Calculated properties

According to DFT-r2SCAN, La3RhAu2 (C2/m) has a Re εr at 633 nm wavelength of -15 and an optical dielectric constant (imaginary part, 633 nm) of 13.
At the DFT-r2SCAN level, NdCd (Pm-3m) shows a CIELAB lightness of 77, an a* value of 0.00, a b* of 5 and a chroma C* of 5.
According to DFT-HSE06, CaCu3Ga2Ta2O12 (Pn-3) has a theoretical Eg of 3.83 eV.
At the r2SCAN+rVV10 level, Rb2Np2SnSe6 (C2/m) shows a net magnetic moment μ of 0.00 μ_B/atom.
At the DFT-r2SCAN level, SmPt2Si2 (P4/nmm) shows a ρλ product along the least favorable axis of 24.3 ×10⁻¹⁶ Ω m².
According to DFT-r2SCAN, SrAuZn2Al (I4mm) has a reflectance at a wavelength of 450 nm of 68 %, a reflectance at a wavelength of 550 nm of 72 %, a reflectance at a wavelength of 633 nm of 76 % and a reflectance at a wavelength of 650 nm of 75 %.
According to r2SCAN+rVV10, MnZr4Te8 (C2/m) has a d ln μ/d ln V of the magnetic moment μ of 0.52 and an incompressibility K of 41.6 GPa.
According to DFT-r2SCAN, HfTiPd4Zn2 (P4/mmm) has a Re εr at 633 nm wavelength of -1.9 and an optical dielectric constant (imaginary part, 633 nm) of 13.